Computed values

## InMe3 adsorbed on AlN(10-10), with one OH on each top Al and one H on each top N, coverage 1.08 per nm², intact
RPBE-D3//r²SCAN+rVV10 results
remark: not checked against measurements; the surface is metastable, as it has a lower form
adsorption energy (negative if bound): -0.72 eV

## Si3H8 adsorbed on Si-terminated NiSi2(111) precovered with 5.2 CH2CHCH2 per nm², 1.15 nm² cell
r²SCAN+rVV10//rev-vdW-DF2 results
remark: the same calculation in rev-vdW-DF2 missed its lab check on clean surfaces; the surface itself rearranges; the layer has a lower arrangement that the search missed; the search may have missed a lower arrangement of the layer
adsorption energy (negative if bound): -0.50 eV
change in adsorption energy from the clean surface (positive if weaker): 0.02 eV

## Al(C2H5)2(dmap) adsorbed on Al/Cu-terminated η2-CuAl(001) (axes b < c < a), dmap: 1-dimethylamino-2-propoxide
optB88-vdW//rev-vdW-DF2 results
remark: the same calculation in rev-vdW-DF2 missed its lab check
adsorption energy (negative if bound): -2.23 eV
formation energy (against Al(s), CH4(g), H2O(g), NH3(g) and H2(g)): 3.23 eV

## ZrCl<sub>4</sub> on the bare Si(111) (2×2) adatom–rest-atom surface, coverage 0.65 per nm², intact
ωB97M-V//r²SCAN+rVV10 results
remark: the same calculation in r2SCAN+rVV10 missed its lab check; partly dissociated, with a bond stretched by over 18%; at best metastable, as a reacted form is lower in r2SCAN+rVV10
adsorption energy (negative if bound): -1.63 eV